formula  symmetry  expt.  method  result
CuP2  P21/c  formation enthalpy = -29 kcal/mol (298 K)  r²SCAN+rVV10  ΔEf -0.17 eV per atom
(11-22)-oriented RbNbSeS surface  P6_3mc  -  r²SCAN+rVV10  surface energy σ 0.79 J/m^2